First-principles data

* TiNb4Mo3 (space group P4/mmm): r²SCAN bulk modulus 194 GPa
* BeCr2O4 (beryllium chromite) (space group Pnma, orthorhombic): r²SCAN+U elastic shear modulus 127 GPa, Young's modulus 321 GPa
* CuMnO2 (space group C2/m): Meep, on r²SCAN+U with the gap of HSE06 wire-grid polarizer extinction ratio at 193 nm 29.8 dB, wire-grid transmittance T at λ = 193 nm 27 %
* Al1 Si1 W1 (space group P3212, trigonal): r²SCAN mass density 9.34 g/cm^3, energy relative to competing phases 0 meV/atom, crystal binding energy relative to isolated atoms 5.66 eV/atom, DOS at the Fermi level 0.49 per eV per atom
* B2 Co5 Sc2 Ti1 (space group P4/mbm, tetragonal): r²SCAN+rVV10 theoretical bandgap 0.00 eV
* Ga2 Ge1 N4 Zn1 (space group Pmn21, orthorhombic): r²SCAN heat of formation -0.50 eV/atom
* Li1 Rb1 Te1 (space group P4/nmm, tetragonal): r²SCAN's bands fitted to HSE06's (with spin-orbit coupling) SOC-included HSE06 gap of the input bands 3.13 eV
* Hf2TiO6 (space group Pbcn): r²SCANh theoretical bandgap 4.80 eV